Q: What does DFT-HSE06 give for the (10-10) facet of hexagonal Cd3SSeTe [P63mc, No. 186] (11.3 Å thick)?
A: The calculated bandgap is 1.60 eV.

Q: What does HISS give for orthorhombic Hf5ZrP2As2 [Amm2, No. 38]?
A: The calculated bandgap is 0.00 eV.

Task: estimate the DFT-r2SCAN result for the (110) facet of Z-phase TaCrN (8.5 Å thick).
Answer: calculated bandgap 0.00 eV

Q: What does optB88-vdW give for a neutral Cu antisite on the Hf site in tetragonal HfCuAl5 [P4/mmm, No. 123] (28-atom supercell, referenced to the pure elements) (remark: doubtful: it includes the strain energy of another functional's geometry)?
A: The formation energy is 1.11 eV.

Task: estimate the PET-OMat-S (machine-learned potential) result for rhombohedral Ca2Pd3Ag [R-3m, No. 166].
Answer: Voigt–Reuss–Hill shear modulus 34.82 GPa, Young's modulus E in the Hill approximation 91.73 GPa, elastic stiffness constant C11 136.0 GPa, elastic stiffness constant C12 57.74 GPa, elastic stiffness constant C13 54.99 GPa and elastic stiffness constant C33 146.1 GPa

Task: estimate the sX-LDA result for SnGeO4 [Cmmm].
Answer: calculated largest energy gap near the Fermi level 2.889 eV and calculated HOMO-LUMO energy gap ΔEHL 2.889 eV

Q: What does optB86b-vdW give for hexagonal AuIn [P63/mmc, No. 194] (remark: doubtful: it includes the strain energy of another functional's geometry)?
A: The E_form is -0.20 eV atom⁻¹.
Experimentally, AuIn (phase not stated) has a formation enthalpy of -10.8 kcal/mol (298.15 K).

Task: estimate the DFT-r2SCAN result for the (100) facet of tetragonal Pu2Pd2In [P4/mbm, No. 127] (3.7 Å thick) (remark: not the ground state; doubtful: it includes the strain energy of another functional's geometry).
Answer: specific surface energy 1.18 J/m2

Q: What does DFT (LDA) give for the (100) facet of tetragonal MgLaRhSi2 [I-4m2, No. 119] (10.3 Å thick)?
A: The density of electronic states g(E) within roughly 0.2 eV on either side of the Fermi level is 0.618 states/eV per atom.

Task: estimate the TM result for the (001) facet of orthorhombic CaZnO2 [Pnma, No. 62] (10.7 Å thick).
Answer: VBM depth below vacuum 5.92 eV

Q: What does DFT-r2SCAN give for monoclinic Y4SiPTe2 [P2/m, No. 10]?
A: The density is 5.202 g cm⁻³, the ⟨dNN⟩ is 2.922 Å, the cell length a is 7.245 Å, the unit-cell parameter b is 4.182 Å, the c-axis length is 7.460 Å and the cell angle beta (conventional cell) is 108.9 deg.

Task: estimate the DFT-r2SCAN result for a neutral missing La atom (site 2 of 2) in orthorhombic La3GeSe2 [Immm, No. 71] (cell size N_atoms = 30).
Answer: density of electronic states g(E) within roughly 0.4 eV on either side of the Fermi level 0.280 states/eV per atom